Formula  Symmetry  Theory  Mixing enthalpy with respect to P4/mmm Ti2WAl and P4/mmm Nb2WAl [meV/atom]
Ti3NbW2Al2  I4mm  RPA@r2SCAN  -16.57